When TaVO5 [#62] is calculated with DFT-PBEsol, the formation enthalpy is -2.68 eV atom⁻¹.

We ran DFT-PBEsol on Sr2RuGa3 [#194] and found that its average DOS within approximately ±0.4 eV of the Fermi level is 0.573 states/eV per atom, its isotropic shear modulus μ (Hill approximation) is 39.39 GPa, its VRH Young's modulus is 97.03 GPa, its elastic constant C11 is 89.50 GPa, its elastic constant C12 is 26.77 GPa and its elastic constant C13 is 44.80 GPa.

We ran DFT-r2SCAN on the (010) face of MgCdS2 [#8] (8.1 Å film) and found that its surface energy γ is 0.56 J/m².

We ran DFT-r2SCAN on MgRhGa [#157] and found that its average DOS within approximately ±0.4 eV of the Fermi level is 0.365 states/eV per atom.

We ran r²SCAN+rVV10 on the (001) face of BaNiSi [#64] (3.8 Å film) and found that its calculated band gap E_g is 0.53 eV.

When TaW6 [#139] is calculated with DFT-PBEsol, the formation enthalpy is -0.06 eV atom⁻¹.

When TiSn2S2SeTe3 [#1] is calculated with MS-B86bl, the average DOS within approximately ±0.4 eV of the Fermi level is 0.424 states/eV per atom.

We ran DFT-r2SCAN on Sr2TiCrO6 [#225] and found that its unit-cell edge length a is 7.718 angstrom.

We ran DFT-r2SCAN on the (010) face of InAl3Sb4 [#8] (4.4 Å film) and found that its EA is 3.66 eV.

We ran DFT-PBEsol on Sn on the Ga site in Heusler FeCo2Ga (1 in 8) and found that its average DOS within approximately ±0.4 eV of the Fermi level is 0.545 states/eV per atom, its spin polarization P close to the Fermi level is -23.17 %, its total magnetization of the cell is 40.77 μB and its highest spin magnetic moment among all atomic sites is 2.800 μB.

We ran r²SCAN+SOC on LaYAuZn [#216] and found that its average DOS within approximately ±0.4 eV of the Fermi level is 0.784 states/eV per atom.

When the (101) face of Nb8Au [#139] (12.7 Å film) is calculated with DFT-PBEsol, the surface energy γ is 2.61 J/m².

We ran AM05 on the (100) surface of BaAgSF [P4/nmm] (4.2 Å film) and found that its calculated lowest direct bandgap is 1.689 eV.

When Zr on the Hf site in Hf2InN [#194] (1 in 16) is calculated with r²SCAN+SOC (remark: doubtful: it includes the strain energy of another functional's geometry), the substitutional energy is -0.20 eV.

When Sc2SbAsS6 [#6] is calculated with HSE06+D3(BJ), the m_h* (harmonic average over directions) is 0.636 m_e, the isotropic shear modulus μ (Hill approximation) is 23.36 GPa, the VRH Young's modulus is 59.53 GPa, the largest normal-mode wavenumber at the simulation cell's Brillouin-zone center is 368.6 cm-1, the mixing energy relative to ScSbS3 and ScAsS3 in the P21/m structure is 7.146 meV atom⁻¹ and the Poisson's ratio (Voigt–Reuss–Hill average) is 0.274.

When the (010) face of SrI2 [#61] (22.7 Å film) is calculated with DFT-PBEsol, the surface energy γ is 0.20 J/m².

When V2W3CN4 [#156] is calculated with r²SCAN+SOC, the average DOS within approximately ±0.4 eV of the Fermi level is 0.365 states/eV per atom.

We ran vdW-DF2 on the (001) face of Sc3GeTe2 [#70] (18.0 Å film) and found that its E_vac − E_F is 4.10 eV.

When TiMnRh2 [P4/mmm] is calculated with DFT-r2SCAN, the net magnetic moment μ is 1.25 μB/atom.

We ran PET-OMAD-S (machine-learned potential) on BiSb3Te6 [#44] and found that its formation enthalpy is -0.05 eV atom⁻¹.

We ran HISS on the (001) face of CrRh2Te4 [#12] (17.8 Å film) and found that its net magnetic moment μ is 0.51 μB/atom.

We ran DFT-r2SCAN on a (11-20) slab of AgCu2 (about 8 Å thick ({211} on the underlying cubic axes), with Al for the outermost Ag) and found that its calculated band gap E_g is 0.00 eV.

When the (100) face of Ag8Sb [#139] (17.4 Å film) is calculated with r²SCAN+SOC (remark: doubtful: it includes the strain energy of another functional's geometry), the surface energy γ is 0.95 J/m².

When Cr on the Si site in Zr2Si [#140] (1 in 8) is calculated with PET-OMat-S (machine-learned potential), the substitutional energy is 3.15 eV.

When AcHgO6I [P312] is calculated with DFT-HSE06, the calculated max. energy gap near E_F is 3.133 eV and the calculated HOMO-LUMO energy gap ΔE_HL is 3.133 eV.

We ran DFT-r2SCAN on Pb3SSeTe [P3m1] and found that its unit-cell edge length a is 4.404 angstrom and its unit cell dimension c is 21.55 angstrom.

We ran BEEF-vdW on the (100) face of Ni3Cu4 [#12] (4.1 Å film) and found that its average DOS within approximately ±0.2 eV of the Fermi level is 1.141 states/eV per atom, its spin polarization P close to the Fermi level is -47.74 % and its highest spin magnetic moment among all atomic sites is 0.365 μB.

We ran MACE-MPA-0 (machine-learned potential) on Zr on the Hf site in HfRhNiZn [#119] (1 in 8) and found that its substitutional energy is 0.20 eV.

When a neutral vacant Nb site (next to 3 S and 3 Se) in Nb2Sn2S7Se [#156] (36-atom cell, from the pure elements) is calculated with HSE06+D3(BJ) (remark: doubtful: it includes the strain energy of another functional's geometry), the energy of formation is 4.54 eV.

We ran HSE06+D3 on a 2D slab of CaOBr [#12] (3 layers) and found that its calculated lowest direct bandgap is 5.096 eV.

We ran DFT-HSE06 on the (001) face of Cs2ZrCl4Br2 [#12] (12.2 Å film) and found that its surface energy γ is 0.03 J/m².

When the (10-10) face of RhPt3 [#166] (7.9 Å film) is calculated with DFT-r2SCAN, the average nearest-neighbor distance is 2.658 angstrom, the vertical distance between the film's topmost and bottommost nuclei is 6.925 angstrom and the minimum atomic pair distance r_min is 2.606 angstrom.